First-principles data

Al₉Ni₂La (P6/mmm, hexagonal) by r2SCAN meta-GGA -> DOS at the Fermi level 0.43 per eV per atom
CrMg₂B₆ (Pbam, orthorhombic) by r2SCAN meta-GGA -> DOS at the Fermi level 0.084 per eV per atom